Simulation summary

At the LDA level, the point defect $\mathrm{V_{P}}$[0] (site 2 of 3) in In$_{5}$Ga$_{2}$P$_{3}$Sb$_{4}$ (space group Cm) (vs. pure elements, 42 atoms/cell) (remark: doubtful: it includes the strain energy of another functional's geometry) shows a formation energy of 1.96 eV.